* glassy Ga2O3, Ga atom (bonded to 5 O; 3.91 Å from the defect) at an O vacancy (charge 0; the missing O was bonded to 4 Ga; nearest metals Ga at 2.0 Å, Ga at 2.1 Å, Ga at 2.3 Å, Ga at 2.3 Å and Ga at 3.1 Å): r²SCAN (remark: not checked against measurements; a learned potential made the glass; with the core hole its sign may differ) initial-state chemical shift of the Ga 1s binding energy from its mean in the defect-free film 0.24 eV, initial-state contribution to the Ga 1s binding energy shift, referenced to the same atom with no defect present 0.06 eV
* amorphous oxide of In and Ga in the atomic ratio 1:1, Ga atom (bonded to 4 O; to 5 O without the defect; 3.49 Å from the defect) at interstitial H (charge -1; as a hydroxyl; nearest metals Ga at 2.6 Å, In at 2.6 Å, In at 2.6 Å, Ga at 3.1 Å and In at 3.2 Å): r²SCAN (remark: not checked against measurements; a learned potential made the glass; it may ionize in a larger cell; metals trap two of the electrons, and in HSE06 such forms are almost never as stable as charge +1; includes a lasting rearrangement of the glass; without the cell's charged background, about 0.2 eV higher per unit of positive charge; with the core hole its sign may differ) initial-state chemical shift of the Ga 1s binding energy from its mean in the defect-free film 0.10 eV, initial-state contribution to the Ga 1s binding energy shift, referenced to the same atom with no defect present 0.07 eV
* amorphous InGaZnO4, Ga atom (bonded to 5 O; 3.28 Å from the defect) at an O vacancy with one H 3.5 Å away (charge -1; as H on metal; the missing O was bonded to 3 In and 1 Zn; the metals nearest to the vacant site are Zn at 1.5 Å, Zn at 1.7 Å, Zn at 1.8 Å, Zn at 2.4 Å and Zn at 3.2 Å): r²SCAN (remark: not checked against measurements; a learned potential made the glass; metals trap two of the electrons, and in HSE06 such forms are almost never as stable as charge +1; includes a lasting rearrangement of the glass; without the cell's charged background, about 0.2 eV higher per unit of positive charge; with the core hole its sign may differ) initial-state chemical shift of the Ga 1s binding energy from its mean in the defect-free film 0.00 eV, initial-state contribution to the Ga 1s binding energy shift, referenced to the same atom with no defect present 0.09 eV
* amorphous Ga-Zn oxide (Ga:Zn = 1:5), Ga atom (bonded to 4 O; 3.20 Å from the defect) at an O vacancy holding two H (charge +2; as one H on metal and a hydroxyl; the missing O was bonded to 1 Ga and 3 Zn; nearest metals Ga at 1.8 Å, Zn at 1.9 Å, Zn at 2.5 Å, Ga at 3.2 Å and Zn at 3.2 Å): r²SCAN (remark: not checked against measurements; a learned potential made the glass; without the cell's charged background, about 0.2 eV higher per unit of positive charge; with the core hole its sign may differ) initial-state chemical shift of the Ga 1s binding energy from its mean in the defect-free film 0.33 eV, initial-state contribution to the Ga 1s binding energy shift, referenced to the same atom with no defect present 0.39 eV
* amorphous oxide of Ga and Zn in the atomic ratio 2:1, Ga atom (neighbours O at 1.91, 1.92, 2.11 and 2.17 Å; H at 1.54 Å; nearest metal Ga at 2.83 Å; 1.54 Å from the defect) at an O vacancy with one H 2.6 Å away (charge -1; as H on metal; the missing O was bonded to 3 Ga; the metals nearest to the vacant site are Ga at 1.4 Å, Ga at 1.6 Å, Ga at 2.2 Å, Ga at 3.4 Å and Zn at 3.4 Å): r²SCAN (remark: not checked against measurements; a learned potential made the glass; metals trap two of the electrons; without the cell's charged background, about 0.2 eV higher per unit of positive charge; with the core hole its sign may differ) initial-state chemical shift of the Ga 1s binding energy from its mean in the defect-free film 0.20 eV, initial-state contribution to the Ga 1s binding energy shift, referenced to the same atom with no defect present -0.55 eV
* amorphous oxide of Ga and Zn in the atomic ratio 1:1, Ga atom (bonded to 4 O; 3.68 Å from the defect) at interstitial H (charge -1; as H on metal; nearest metals Zn at 1.7 Å, Zn at 1.7 Å, Zn at 2.8 Å, Zn at 3.1 Å and Ga at 3.2 Å): r²SCAN (remark: not checked against measurements; a learned potential made the glass; usually not the lowest form at this charge; without the cell's charged background, about 0.2 eV higher per unit of positive charge; with the core hole its sign may differ) initial-state chemical shift of the Ga 1s binding energy from its mean in the defect-free film 0.23 eV, initial-state contribution to the Ga 1s binding energy shift, referenced to the same atom with no defect present 0.01 eV
* amorphous Ga-Zn oxide (Ga:Zn = 5:1), Ga atom (bonded to 5 O; 3.80 Å from the defect) at interstitial H (charge -1; as H on metal; nearest metals Ga at 1.7 Å, Ga at 1.8 Å, Ga at 2.8 Å, Ga at 3.0 Å and Ga at 3.6 Å): r²SCAN (remark: not checked against measurements; a learned potential made the glass; usually not the lowest form at this charge; includes a lasting rearrangement of the glass; without the cell's charged background, about 0.2 eV higher per unit of positive charge; with the core hole its sign may differ) initial-state chemical shift of the Ga 1s binding energy from its mean in the defect-free film -0.20 eV, initial-state contribution to the Ga 1s binding energy shift, referenced to the same atom with no defect present -0.55 eV
* a-InGaZnO (In:Ga:Zn = 1:4:1), Ga atom (bonded to 6 O; to 5 O without the defect; 2.50 Å from the defect) at interstitial H (charge -1; as a hydroxyl; nearest metals In at 2.4 Å, Ga at 2.5 Å, Ga at 2.7 Å, In at 2.8 Å and In at 2.8 Å): r²SCAN (remark: not checked against measurements; a learned potential made the glass; metals trap two of the electrons, and in HSE06 such forms are almost never as stable as charge +1; includes a lasting rearrangement of the glass; without the cell's charged background, about 0.2 eV higher per unit of positive charge; with the core hole its sign may differ) initial-state chemical shift of the Ga 1s binding energy from its mean in the defect-free film 0.51 eV, initial-state contribution to the Ga 1s binding energy shift, referenced to the same atom with no defect present -0.10 eV
* amorphous oxide of In and Ga in the atomic ratio 1:5, Ga atom (neighbours O at 1.85, 1.89 and 1.93 Å; H at 1.55 Å; nearest metal Ga at 3.06 Å; 1.55 Å from the defect) at interstitial H (charge -1; as H on metal; nearest metals Ga at 1.6 Å, Ga at 2.9 Å, In at 3.4 Å, In at 3.4 Å and Ga at 3.5 Å): r²SCAN (remark: not checked against measurements; a learned potential made the glass; usually not the lowest form at this charge; without the cell's charged background, about 0.2 eV higher per unit of positive charge; with the core hole its sign may differ) initial-state chemical shift of the Ga 1s binding energy from its mean in the defect-free film -0.20 eV, initial-state contribution to the Ga 1s binding energy shift, referenced to the same atom with no defect present -0.30 eV
* amorphous In-Ga-Zn oxide (In:Ga:Zn = 1:2:1), Ga atom (bonded to 4 O; 3.11 Å from the defect) (the higher in shift of 2 such) at interstitial H (charge -1; as H on metal; nearest metals In at 1.7 Å, Ga at 2.5 Å, Ga at 3.1 Å, Ga at 3.1 Å and In at 3.2 Å): r²SCAN (remark: not checked against measurements; a learned potential made the glass; usually not the lowest form at this charge; without the cell's charged background, about 0.2 eV higher per unit of positive charge; with the core hole its sign may differ) initial-state chemical shift of the Ga 1s binding energy from its mean in the defect-free film 0.00 eV, initial-state contribution to the Ga 1s binding energy shift, referenced to the same atom with no defect present -0.13 eV
* a-InGaZnO (In:Ga:Zn = 1:3:6), Ga atom (with a share of the trapped electrons; neighbours O at 1.84, 1.87 and 1.90 Å; nearest metal In at 2.63 Å; 1.93 Å from the defect) at an O vacancy (charge 0; the missing O was bonded to 1 In, 1 Ga and 2 Zn; nearest metals In at 1.6 Å, Ga at 1.9 Å, Zn at 2.1 Å, Zn at 2.1 Å and Zn at 3.5 Å): r²SCAN (remark: not checked against measurements; a learned potential made the glass; with the core hole its sign may differ) initial-state chemical shift of the Ga 1s binding energy from its mean in the defect-free film 0.42 eV, initial-state contribution to the Ga 1s binding energy shift, referenced to the same atom with no defect present 0.34 eV
* amorphous oxide of In and Ga in the atomic ratio 1:2, Ga atom (neighbours O at 1.85, 1.89 and 1.94 Å; H at 1.56 Å; nearest metal In at 3.02 Å; 1.56 Å from the defect) at an O vacancy holding one H (charge +1; as H on metal; the missing O was bonded to 3 Ga; nearest metals Ga at 1.6 Å, Ga at 2.8 Å, Ga at 2.9 Å, In at 3.1 Å and Ga at 3.5 Å): r²SCAN (remark: not checked against measurements; a learned potential made the glass; without the cell's charged background, about 0.2 eV higher per unit of positive charge; with the core hole its sign may differ) initial-state chemical shift of the Ga 1s binding energy from its mean in the defect-free film 0.03 eV, initial-state contribution to the Ga 1s binding energy shift, referenced to the same atom with no defect present -0.05 eV
* a-InGaZnO (In:Ga:Zn = 4:1:1), Ga atom (neighbours O at 1.83, 1.89 and 1.91 Å; H at 1.60 Å; nearest metal Zn at 2.84 Å; 1.6 Å from the defect) at interstitial H (charge -1; as H on metal; nearest metals Ga at 1.6 Å, Zn at 1.8 Å, In at 2.5 Å, Zn at 2.7 Å and Ga at 3.1 Å): r²SCAN (remark: not checked against measurements; a learned potential made the glass; usually not the lowest form at this charge; includes a lasting rearrangement of the glass; without the cell's charged background, about 0.2 eV higher per unit of positive charge; with the core hole its sign may differ) initial-state chemical shift of the Ga 1s binding energy from its mean in the defect-free film 0.19 eV, initial-state contribution to the Ga 1s binding energy shift, referenced to the same atom with no defect present 0.08 eV
* amorphous oxide of Ga and Zn in the atomic ratio 1:2, Ga atom (bonded to 4 O; 3.34 Å from the defect) at an O vacancy holding one H (charge +1; as H on metal; the missing O was bonded to 1 Ga and 3 Zn; nearest metals Ga at 1.8 Å, Zn at 2.3 Å, Zn at 2.4 Å, Zn at 2.5 Å and Zn at 3.6 Å): r²SCAN (remark: not checked against measurements; a learned potential made the glass; without the cell's charged background, about 0.2 eV higher per unit of positive charge; with the core hole its sign may differ) initial-state chemical shift of the Ga 1s binding energy from its mean in the defect-free film 0.20 eV, initial-state contribution to the Ga 1s binding energy shift, referenced to the same atom with no defect present -0.10 eV
* a-InGaZnO (In:Ga:Zn = 1:1:2), Ga atom (neighbours O at 1.83, 1.86 and 1.88 Å; H at 1.61 Å; nearest metal Ga at 3.05 Å; 1.61 Å from the defect) at an O vacancy holding two H (charge 0; as two H on metals; the missing O was bonded to 1 Ga and 2 Zn; nearest metals Ga at 1.9 Å, Zn at 1.9 Å, Zn at 2.1 Å, Zn at 3.1 Å and Ga at 3.3 Å): r²SCAN (remark: not checked against measurements; a learned potential made the glass; with the core hole its sign may differ) initial-state chemical shift of the Ga 1s binding energy from its mean in the defect-free film 0.36 eV, initial-state contribution to the Ga 1s binding energy shift, referenced to the same atom with no defect present 0.47 eV
* a-InGaZnO (In:Ga:Zn = 3:1:2), Ga atom (bonded to 4 O; 3.33 Å from the defect) at an O vacancy holding one H (charge -1; as H on metal; the missing O was bonded to 1 In, 1 Ga and 2 Zn; nearest metals Ga at 2.0 Å, Zn at 2.1 Å, Zn at 2.1 Å, In at 2.5 Å and Ga at 3.3 Å): r²SCAN (remark: not checked against measurements; a learned potential made the glass; it may ionize in a larger cell; metals trap two of the electrons, and in HSE06 such forms are almost never as stable as charge +1; without the cell's charged background, about 0.2 eV higher per unit of positive charge; with the core hole its sign may differ) initial-state chemical shift of the Ga 1s binding energy from its mean in the defect-free film -0.10 eV, initial-state contribution to the Ga 1s binding energy shift, referenced to the same atom with no defect present -0.04 eV